Calculated properties

first transition state in the aqueous oxidation of the Si-C bond of Si(OH)3-CH3 (a cluster model of a low-k organosilicate) by HO2⁻, 3 further explicit waters, etchant at 1 mol/L, multistep oxidation; at this point: Si-O forms by ωB97M-V/SMD//B3LYP-D4 -> Wiberg bond index of the Si–C bond to the leaving group 0.77, IAO charge on the central Si atom 1.79 e, q_IAO(leaving C) -0.93 e, Wiberg bond index (WBI) for the incipient Si–O bond 0.21
F interstitial in an amorphous Ga-Zn mixed oxide (Ga:Zn = 1:2 by moles of metal), at a site where it rests at charge -1 as a fluoride ion, with F bonded to Zn at 1.99 Å, Ga at 2.01 Å, Zn at 2.12 Å, Fermi level at the conduction band minimum, against ½F2 by HSE (remark: a learned potential made the glass; not checked against measurements; one site in one model) -> E^f (q = -1) -3.29 eV
3C-SiC, Re-on-C substitution by r2SCAN with HSE06 band edges (remark: such peaks were too low in GaN) -> photoluminescence peak energy for radiative recombination of a conduction-band electron with the defect in charge state +2 1.08 eV
surface of dried amorphous SiO2, with exposed Si atoms under strain and 1.4 free OH per square nanometre, Hf atom (in F2Hf; bonded to 2 F, and to 3 O of the surface) of reacted HfF4 (split into F2Hf (on O) and 2 × F (on Si)), coverage 0.69 per nm² by r2SCAN ΔSCF on r2SCAN+rVV10 geometries (remark: its lab check passed, but had no case like this; one small patch, and a learned potential made the glass; the surface is metastable, as it has a lower form; its calibration, in a metal, may not carry over; other products may be lower; less sure for a transition metal in a compound) -> binding energy Eb of the hafnium 4f7/2 level with respect to the vacuum level of the surface without adsorbates (calibrated to one measured line) 23.15 eV
bare amorphous InGaZnO4, recoil ejection of O from the surface, kick along the outward normal to the O atom, which has 1 O-In and 1 O-Ga bonds to the surface and is outermost, 1.16 nm² cell at 0 K by r2SCAN molecular dynamics (remark: not checked against measurements; a learned potential made the glass; from the kinematics of one elastic head-on hit from behind, so not a sputtering threshold) -> He ion energy at which the maximum energy transfer equals the threshold recoil energy 9.15 eV, Ne ion energy at which the maximum energy transfer equals the threshold recoil energy 5.94 eV, Ar ion energy at which the maximum energy transfer equals the threshold recoil energy 7.17 eV, Kr ion energy at which the maximum energy transfer equals the threshold recoil energy 10.9 eV, Xe ion energy at which the maximum energy transfer equals the threshold recoil energy 15.1 eV, electron beam energy at the knock-on threshold 41.1 keV
an O vacancy with added SH near the interface of amorphous SiO2 on amorphous InGaZnO4 (model 2), 1.2 Å into the amorphous InGaZnO4 from interface 1 by HSE (remark: one site in one model; the defect moves or rebonds away from this site; a nearby site is lower; a lower structure may be missing; the passivant doesn't stay bonded at the defect; includes a wider rearrangement of the stack; not checked against measurements) -> binding energy relative to an isolated SH radical (positive if bound) with the Fermi level at the valence band maximum of amorphous InGaZnO4 0.97 eV, energy released on attaching a gas-phase SH radical with EF midway between the VBM and CBM of amorphous InGaZnO4 2.29 eV, binding energy of SH relative to the free radical (Fermi energy at the a-InGaZnO4 conduction-band minimum, positive if favourable) 3.60 eV
monoclinic HfO2 in P21/c, Sn on Hf's site next to a vacancy of O, in its lowest form at each charge by DD-r2SCAN (remark: the supercell may bias an open shell's anisotropy; not checked against measurements) -> minimum principal component of the elastic dipole tensor, charge state -1, Fermi level at the valence band maximum (positive for expansion) 4.8 eV, middle principal elastic dipole moment at charge -1, Fermi level at VBM (sign convention: positive expands the crystal) 6.7 eV, maximum eigenvalue of the elastic dipole tensor Pij for q = -1 and EF = E_VBM (positive = expansive) 11.2 eV
Ru monomer at a triangular-microfacet B step of Ru(0001) with every third edge atom replaced by Si by transition-state theory on PBEsol (remark: the same calculation in r2SCAN+rVV10 missed its lab check on barriers; functionals disagree on its spin; the added element's arrangement is assumed) -> per-path rate constant for hopping along the foot of the step at 25 °C 0.60 s⁻¹, per-path rate constant for hopping along the foot of the step at 100 °C 190 s⁻¹, per-path rate constant for hopping along the foot of the step at 250 °C 130000 s⁻¹, per-path rate constant for hopping along the foot of the step at 400 °C 5e+06 s⁻¹
anatase polymorph of TiO2 with 1 Sc and 1 P incorporated substitutionally at Ti sites for every 8 formula units, lowest arrangement found, stress-free, space group Cm, the ideal anatase cell's axes a ≤ b by r2SCAN+rVV10 (remark: not checked against measurements; includes local shifts around the defects) -> average polar shift of Ti in the a direction 0.000 angstrom, mean Ti polar displacement along the b axis 0.029 angstrom, average Ti polar off-centering along c 0.019 angstrom, formal-charge ionic polarization 13.3 μC/cm2
the aqueous cleavage of the Ga-N bond of Ga(OH)2(H2O)-NHGa(OH)2(H2O) (a cluster model of GaN) by HBr, 3 further explicit waters, etchant at 1 mol/L, its parts already together, a path on which the metal first binds the new group by ωB97M-V/C-PCM//B3LYP-D4 (remark: this method missed its lab check; includes the metal's uptake of water; the metal may hold too few waters; forms with a further bridge, which can be much lower, were left out) -> ΔG(separated reactants → reactant complex) at 25 °C -28.0 kJ mol⁻¹, first transition-state free energy referenced to the reactants at infinite separation (gallium–bromine bond formation, 25 °C) -22.3 kJ mol⁻¹, relative free energy of the pre-cleavage intermediate carrying a new non-aqua ligand on the metal (25 °C, sum of isolated reactants set to zero) -47.4 kJ mol⁻¹, free energy of the second transition state (Ga–N bond breaking) relative to the isolated reactants at 25 °C -5.8 kJ mol⁻¹, G_rel of the product complex (25 °C, reference: infinitely separated reactants) -68.6 kJ mol⁻¹
silicon (100)-(2×1) surface, dimer dangling bonds each saturated by one H, reaction Si-H* + Ir(acac)3 → Si-Ir(acac)2* + Hacac (ligand exchange on a hydrogen-ended surface), 1.18 nm² cell by r2SCAN+rVV10 (remark: a structure isn't fully relaxed; crowded by its periodic images) -> difference in zero-point energy between the transition state and the separated reactants -0.05 eV
a-Si:H (10% H, H12Si108 cell), reaction Si-Si + HF → Si-F + H-Si of one molecule with one Si-Si bond, mean over 2 typical bonds by r2SCAN+rVV10 (remark: this method missed its lab check on reaction energies; a learned potential made the glass; some cells of the glass have a lower form; many such bonds gave no path) -> energy change on reaction, starting from the free gas and the gas-free glass (negative when favoured) -0.18 eV